{"formula": "otherwise adsorbate-free AlSb(110) surface", "case": "reaction H* + H* → H2(g) (recombinative desorption) at two top atoms that face each other across a trough (Al-H and Sb-H), 1.61 nm² simulation cell", "xc": "transition-state theory on ωB97M-V//r2SCAN+rVV10", "remark": "r2SCAN+rVV10 missed its lab check on barriers", "log10 of the rate constant of crossing the barrier in s⁻¹ (400 °C)": 5.9, "log10 of the rate constant of crossing the barrier in s⁻¹ (550 °C)": 7.2, "log10 of the rate constant of crossing the barrier in s⁻¹ (700 °C)": 8.1}
{"formula": "Ir(hfac)(CO)2 adsorbed on Ir(111) precovered with 23.0 B per nm²", "case": "1.61 nm² cell, hfac: hexafluoroacetylacetonate", "xc": "r2SCAN+rVV10//rev-vdW-DF2", "remark": "the same calculation in rev-vdW-DF2 missed its lab check on clean surfaces; the surface itself rearranges; the layer rearranges into a higher form than its reference, and a lower one may exist; the layer has a lower arrangement that the search missed; the search may have missed a lower arrangement of the layer", "adsorption energy (negative if bound) [eV]": -4.19, "change in adsorption energy from the clean surface (positive if weaker) [eV]": -0.57}
{"formula": "C", "sg": "Fd-3m", "case": "C interstitial paired with an Al substitutional, charge -2, Cs symmetry, local vibrational mode: the highest of 5 found about its light atoms, mainly a stretch of C-C", "xc": "r2SCAN", "remark": "the defect has a further local mode, which wasn't calculated", "share of the mode's kinetic energy (on the defect's C)": 0.52, "share of the mode's kinetic energy (on a C 1.32 Å from the defect's C)": 0.44, "share of the mode's kinetic energy (on a C 1.38 Å from the defect's C)": 0.03, "angle of the motion from a ⟨100⟩ direction (for the defect's C) [degrees]": 22}
{"formula": "extra La atom in amorphous SiOₓ with x = 1.75", "case": "charge state q = +1, electron chemical potential at midgap, average over the cells' most stable sites", "xc": "r2SCAN", "remark": "not checked against measurements; the glass is a bond-switching model", "solution energy (against bulk La) [eV]": -0.90, "solution energy (against a free La atom) [eV]": -4.83}